First-principles data

DFT-r2SCAN run on CoMn2V3 in P4/mmm finished: d ln μ/d ln V of the magnetic moment μ = 3.80, incompressibility K = 66.5 GPa
DFT-r2SCAN run on RuCo4Nb in F-43m finished: d ln μ/d ln V of the magnetic moment μ = 0.97, incompressibility K = 232 GPa